First-principles data

HSE predicts that BaSeP2O8 (C2/m) has a calculated band gap Eg of 4.4 eV.
r²SCAN predicts that SnNi6Cr (P4/mmm, no. 123) has a mean atomic volume of 12 Å³/atom.
PET-OMat-S (machine-learned potential) gives Cu6Si (P4/mmm) a Hill shear modulus of 29.49 GPa, a Hill-averaged Young's modulus of 82.23 GPa, an elastic stiffness c11 of 208.9 GPa, an elastic stiffness c12 of 47.13 GPa, an elastic stiffness c13 of 128.8 GPa and an elastic stiffness c33 of 151.2 GPa.
DFT-LDA predicts that Li2MgSiSe4 (I-42m, no. 121) (remark: doubtful: it includes the strain energy of another functional's geometry) has a formation energy of -1.0 eV per atom.
r²SCAN predicts that PdAuAg2Bi6 (P2) has a near-Fermi-level density of states (DOS, window half-width ≈ 0.2 eV) of 0.403 states/eV per atom.
r²SCAN gives TaTi5Co2 (P-4m2) a minimum optical phonon frequency ω_min at the Γ point (imaginary modes negative) of 97.76 1/cm.
HSE predicts that PbPd2Sc2 (P4/mbm, no. 127) ((110)-plane biaxial strain: +3%) has a calculated band gap Eg of 0.0 eV.
DFT-LDA gives VRb3Te4 (I-43m, no. 217) a mean atomic volume of 37 Å³/atom.
r²SCAN predicts that AuNb4 (Fmmm, no. 69) ([001] axis strained uniaxially by +1.2%) has a mean atomic volume of 18 Å³/atom.
GGA-PBEsol gives CoPd5 (R32) (at 6 GPa) a unit-cell parameter a of 4.641 Å, a lattice parameter c of 13.20 Å, a ρ of 11.96 g/cm3, an average nearest-neighbour interatomic distance of 2.672 Å, a shortest Co nearest-neighbour distance of 2.680 Å and a maximum distance from Co to its first-shell neighbors of 2.684 Å.
GGA-PBEsol predicts that Co4Nb3Ge2Si2 (Immm, no. 71) has a B0 of 221 GPa.
DD-RSH-CAM gives AgH4WNO4 (I-4, no. 82) a calculated Eg^dir of 7.445 eV and a median photon energy of the optical transitions of 13.01 eV.